Relaxed structures from a DFT study of these cases:
- interstitial Cl in LiAl (Fd-3m)
- Cl on Li's site in LiAl (Fd-3m)
- the rearranged defect that began as Cl on Al's site in LiAl (Fd-3m)

They can include metastable forms and reference structures, such as a clean host or a free molecule. Learned potentials proposed many of the starting structures, and made any amorphous part.

A periodic cell (Al127ClLi128), relaxed in r2SCAN:
256
Lattice="0 12.6885 12.6885 12.6885 0 12.6885 12.6885 12.6885 0" pbc="T T T"
Li 4.854 4.687 1.521
Li 8.057 7.995 1.459
Li 1.542 1.553 1.561
Li 11.096 11.106 1.597
Al 6.543 6.415 2.974
Al 3.103 3.101 3.117
Li 3.273 6.246 3.099
Li 6.417 9.492 3.099
Al 9.523 9.515 3.179
Li 12.685 9.517 3.172
Li 9.509 12.679 3.178
Al 12.678 12.673 3.183
Li 12.699 15.837 3.166
Li 5.452 4.071 4.064
Li 4.835 1.542 4.681
Li 7.995 4.687 4.662
Al 7.939 7.914 4.727
Li 4.862 8.028 4.654
Al 14.272 14.262 4.74
Li 1.54 4.756 4.777
Li 11.091 7.909 4.752
Li 7.917 11.077 4.759
Al 11.098 11.094 4.751
Li 14.286 11.107 4.751
Li 11.092 14.251 4.752
Cl 4.333 5.86 5.18
Li 3.342 3.149 6.175
Li 6.415 6.245 6.241
Al 9.5 6.333 6.343
Li 9.508 9.493 6.326
Al 12.687 9.51 6.336
Li 6.341 12.676 6.342
Al 9.503 12.67 6.34
Li 12.696 12.683 6.326
Al 15.873 12.695 6.332
Al 12.677 15.821 6.331
Li 9.521 15.852 6.339
Al 6.398 3.101 6.414
Li 3.149 9.498 6.368
Al 6.334 9.486 6.353
Li 12.695 19.057 6.406
Al 2.801 6.645 6.715
Al 7.921 4.737 7.934
Li 11.094 4.749 7.921
Li 7.921 7.92 7.938
Al 11.099 7.921 7.929
Li 14.273 7.929 7.932
Li 4.76 11.092 7.929
Al 7.923 11.075 7.922
Li 11.103 11.091 7.92
Al 14.282 11.097 7.922
Li 17.453 11.107 7.919
Li 7.93 14.273 7.928
Al 11.1 14.253 7.918
Li 14.306 14.281 7.898
Al 17.464 14.262 7.933
Li 11.12 17.422 7.921
Al 14.279 17.351 7.926
Li 7.955 1.553 7.974
Li 4.739 4.756 7.977
Al 4.739 7.981 8.02
Li 1.378 8.236 8.139
Al 9.518 3.185 9.526
Li 12.687 3.172 9.518
Al 6.341 6.34 9.516
Li 9.509 6.322 9.51
Al 12.688 6.334 9.517
Al 9.516 9.513 9.521
Li 12.685 9.516 9.52
Al 15.869 9.51 9.518
Li 19.033 9.517 9.52
Li 3.178 12.688 9.52
Al 6.349 12.677 9.506
Li 9.512 12.671 9.498
Al 12.696 12.68 9.509
Li 15.879 12.683 9.509
Al 19.022 12.673 9.526
Li 22.198 12.697 9.528
Al 9.536 15.848 9.502
Li 12.686 15.826 9.519
Al 15.874 15.821 9.528
Li 19.039 15.837 9.505
Li 6.341 15.861 9.522
Li 9.536 19.024 9.499
Al 12.716 19.016 9.49
Li 15.799 19.057 9.51
Li 6.337 9.548 9.564
Al 3.192 9.577 9.577
Li 11.099 1.603 11.106
Li 14.284 4.749 11.111
Li 7.923 4.755 11.1
Al 11.1 4.751 11.104
Li 4.755 7.923 11.092
Al 7.929 7.92 11.097
Li 11.104 7.915 11.101
Al 14.276 7.921 11.106
Li 17.453 7.909 11.114
Al 4.757 11.146 11.14
Li 7.937 11.121 11.126
Al 11.095 11.109 11.11
Li 14.285 11.091 11.102
Al 17.454 11.094 11.107
Li 20.608 11.106 11.108
Li 1.607 11.151 11.144
Li 11.099 14.247 11.106
Li 4.759 14.259 11.09
Al 7.941 14.264 11.073
Al 14.287 14.253 11.105
Li 17.453 14.251 11.113
Al 20.609 14.278 11.106
Li 7.962 17.437 11.075
Al 11.124 17.449 11.081
Li 14.284 17.422 11.085
Al 17.436 17.448 11.093
Li 11.117 20.587 11.088
Al 14.256 20.648 11.097
Al 6.369 15.84 12.625
Li 9.515 3.175 12.69
Al 12.679 3.185 12.687
Al 9.513 6.339 12.692
Li 12.695 6.322 12.696
Al 15.862 6.333 12.705
Li 3.18 9.519 12.68
Al 6.344 9.509 12.68
Li 9.519 9.502 12.686
Al 12.683 9.513 12.689
Li 15.879 9.493 12.697
Al 19.026 9.516 12.682
Al 3.208 12.723 12.718
Li 6.352 12.737 12.734
Al 9.491 12.715 12.714
Li 12.706 12.671 12.692
Al 15.865 12.67 12.702
Li 19.027 12.679 12.696
Al 22.199 12.703 12.694
Li 25.365 12.697 12.696
Li 3.171 15.82 12.716
Li 9.518 15.842 12.686
Al 12.702 15.848 12.669
Li 15.866 15.852 12.684
Al 19.022 15.863 12.69
Li 6.426 19.033 12.688
Al 9.545 18.991 12.659
Li 12.706 19.024 12.669
Al 15.849 19.037 12.681
Li 19.029 19.028 12.684
Al 12.675 22.221 12.68
Li 11.129 17.437 14.242
Al 14.271 4.737 14.283
Li 11.105 4.755 14.282
Li 7.929 7.931 14.276
Al 11.107 7.919 14.276
Li 14.267 7.921 14.283
Al 17.478 7.914 14.266
Li 4.76 11.095 14.261
Al 7.937 11.081 14.268
Li 11.079 11.121 14.268
Al 14.283 11.075 14.282
Li 17.446 11.078 14.287
Al 20.632 11.1 14.262
Al 4.81 14.333 14.329
Al 11.132 14.264 14.264
Li 14.277 14.273 14.275
Al 17.447 14.269 14.278
Li 20.611 14.282 14.282
Al 23.787 14.278 14.285
Al 7.944 17.383 14.261
Al 14.276 17.439 14.268
Al 20.616 17.444 14.277
Li 17.44 17.451 14.273
Al 11.106 20.619 14.253
Li 14.268 20.627 14.267
Al 17.446 20.616 14.271
Al 14.277 23.798 14.268
Li 7.8 14.418 14.404
Al 6.361 12.643 15.844
Li 3.172 12.712 15.814
Al 9.58 15.84 15.836
Li 9.517 19.033 15.779
Al 12.689 6.34 15.864
Li 6.343 9.521 15.862
Al 9.525 9.509 15.861
Li 12.64 9.549 15.868
Al 15.852 9.486 15.87
Li 9.471 12.737 15.853
Al 12.699 12.677 15.856
Li 15.863 12.676 15.864
Al 19.035 12.679 15.858
Li 12.682 15.861 15.864
Al 15.862 15.859 15.862
Li 19.028 15.863 15.865
Al 22.203 15.863 15.871
Al 12.691 19.03 15.853
Li 15.856 19.034 15.855
Al 19.032 19.031 15.861
Li 22.21 19.028 15.865
Al 15.862 22.202 15.857
Li 7.944 11.094 17.445
Al 11.065 11.146 17.448
Li 14.276 11.092 17.445
Al 17.454 11.077 17.439
Al 7.876 14.333 17.395
Li 11.115 14.259 17.446
Al 14.278 14.27 17.444
Li 17.448 14.267 17.445
Al 20.615 14.269 17.447
Al 11.097 17.448 17.444
Li 14.273 17.447 17.445
Al 17.446 17.449 17.447
Al 14.275 20.615 17.44
Li 17.448 20.617 17.445
Al 20.623 20.616 17.448
Al 17.45 23.794 17.444
Li 11.113 7.922 17.45
Al 14.184 7.981 17.466
Al 23.801 17.449 17.457
Li 20.621 17.451 17.454
Li 9.525 9.519 19.025
Al 12.628 9.577 19.013
Li 6.391 12.712 19.032
Al 9.486 12.722 18.997
Li 12.685 12.688 19.027
Al 15.863 12.68 19.03
Li 9.488 15.82 19.034
Al 12.69 15.859 19.03
Li 15.863 15.858 19.031
Al 19.031 15.859 19.031
Li 12.687 19.027 19.03
Al 15.86 19.032 19.033
Li 19.038 19.034 19.037
Al 22.212 19.037 19.045
Li 15.868 22.201 19.026
Al 19.036 22.202 19.032
Al 14.26 11.117 20.633
Li 11.061 11.151 20.598
Al 11.091 14.277 20.616
Li 14.277 14.271 20.616
Al 17.449 14.27 20.616
Al 14.277 17.441 20.616
Li 17.448 17.447 20.62
Al 20.625 17.439 20.618
Al 17.453 20.615 20.618
Li 20.626 20.627 20.626
Al 23.797 20.648 20.637
Al 20.625 23.798 20.616
Al 12.681 12.7 22.213
Al 15.863 15.859 22.204
Li 15.863 19.027 22.207
Al 19.041 19.03 22.203
Al 22.213 22.221 22.218
Li 25.287 22.327 22.295
Al 14.277 14.277 23.802
Al 17.449 17.448 23.796
Al 20.64 20.619 23.787
Al 23.77 23.84 23.812
Li 22.247 22.229 25.335
